We ran r2SCAN on Ag4B9Se9 [#2] and found that its spontaneous electric polarisation (Ps) is 0.0 μC/cm².

When Ni2GaS3 [#9] is calculated with r²SCAN+U and PBEsol+U, the strongest IR peak position is 340 cm^-1, the integrated IR intensity (strongest peak) is 230 km/mol, the sum of IR intensities is 1193 km/mol and the highest infrared-active longitudinal optical mode frequency is 385 cm^-1.

We ran r²SCAN+rVV10 on LaO(NO3) [#54] and found that its √⟨u²⟩ per Cartesian component for La at 0 K is 0.033 Å, its √⟨u²⟩ per Cartesian component for N at 0 K is 0.056 Å and its √⟨u²⟩ per Cartesian component for O at 0 K is 0.069 Å.

When Aurivillius-phase BaBi2Nb2O9 is calculated with r2SCAN (remark: has imaginary modes; without LO-TO splitting), the highest phonon wavenumber at q = 0 (without LO–TO splitting) is 794 cm^-1.

When Al2BiAs [#122] is calculated with r²SCAN+rVV10, the average Al vibrational frequency ωav is 281 cm^-1, the average Bi vibrational frequency ωav is 86 cm^-1 and the average As vibrational frequency ωav is 167 cm^-1.

When MnSbSe2Br [Pnma] (at 300 K) is calculated with r²SCAN+rVV10, the phonon thermal conductivity in the a direction inside one 100 nm grain is 0.72 W/m-K, the grain-interior phonon thermal conductivity parallel to b at 100 nm grain size is 1.3 W/m-K and the c-axis κph within one 100 nm crystallite is 0.59 W/m-K.

When RbSm3F10 [#225] (at a temperature of 600 K) is calculated with r2SCAN, the lattice heat conductivity is 1.6 W/m-K, the isotope-pure lattice thermal conductivity (LTC) is 1.6 W/m-K, the lattice thermal conductivity at a crystallite size of 100 nm is 1.3 W/m-K, the lattice thermal diffusivity (D_lat) is 0.58 mm²/s, the isochoric heat capacity Cv is 2.68 MJ/(m³ K) and the heat-capacity-weighted relative anharmonic linewidth (% of phonon frequency) is 7.9.

When cubic HgF2 is calculated with r2SCAN, the lattice vibrational free energy at 50 K is 33 meV per atom, the lattice vibrational free energy at 100 K is 29 meV per atom, the lattice vibrational free energy at 200 K is 9 meV per atom, the lattice vibrational free energy at 298 K is -21 meV per atom, the lattice vibrational free energy at 600 K is -155 meV per atom and the lattice vibrational free energy at 1000 K is -392 meV per atom.

When Ni2AlSi [#194] is calculated with r2SCAN, the electrical resistivity along the a axis at 300 K is 4.9 μΩ cm and the c-axis resistivity at 300 K is 9.1 μΩ cm.

When Ca3Al2N4 [#52] is calculated with r2SCAN, the gravimetric heat capacity at constant volume (298 K) is 0.726 kJ/(kg K).

When PbZnF6 [#148] is calculated with r2SCAN, the mean force-constant self-term for Pb is 454 N/m, the mean force-constant self-term for Zn is 172 N/m and the mean force-constant self-term for F is 112 N/m.

We ran r²SCAN+U on ZnCoF4 [#14] and found that its closest Co–F contact distance is 2.02 Å and its closest Zn–F contact distance is 2.02 Å.

We ran r2SCAN on double perovskite Ca2ScTaO6 (at a temperature of 600 K) and found that its force from third-order IFCs as % of that from second-order IFCs at classical thermal displacements is 21, its four-phonon share of heat-carrying phonon scattering in per cent is 14 and its percentage contribution of tunneling to thermal conductivity is 29.

When Ca2AgBiS4 [Fmm2] is calculated with r2SCAN (remark: without LO-TO splitting), the highest phonon wavenumber at q = 0 (without LO–TO splitting) is 256 cm^-1.

When Sr2Pd2Al [#43] is calculated with r2SCAN, the SC gap is 0.052 meV, the London length λL is 96 nm, the SC coherence length (ξ) is 840 nm, the electronic heat capacity coefficient renormalised by electron-phonon coupling is 11 mJ/(K² mol of formula units), the spin-summed Fermi-level DOS is 0.63 per eV per atom and the plasma frequency is 2.4 eV.

We ran r2SCAN on NaAlF4 [#63] (remark: has imaginary modes; without LO-TO splitting) and found that its highest phonon wavenumber at q = 0 (without LO–TO splitting) is 689 cm^-1.